Calculated properties

DFT (r2SCAN) predicts that TiSiC2 in #160 has a computed band gap Eg of 1.56 eV.